Computed values

compound	space group	functional	V/N [Å³ per atom]
ScTiTe2	#164	r²SCAN	24.8
Ba3ZrS5	#123	r2SCAN+rVV10	29.5